Computed values

## AgCuSbS4 [Imma]
r2SCAN+D3(BJ) results
density of states within about 0.4 eV of the Fermi level: 0.371 states/eV per atom